First-principles data

Pb₃W/a-HfSiO₄ interface
functional: r2SCAN
remark: a learned potential made the glass; this method failed a lab check: effective work function on HfO₂
effective work function: 4.21 eV